Within PW91, TaW (space group Cmme) is found to have a density of states within about 0.2 eV of the Fermi level of 0.704 states/eV per atom and a mean Fermi velocity of 5.755 10⁵ m/s.
Within EAM (force field), CoPt2Ni3 (space group Cm) (+2.4% biaxial strain in the (100) plane, other dimensions held) is found to have an energy relative to the unstrained cell of 17.09 meV/atom and a mean in-plane stress, positive in tension of 8.986 GPa.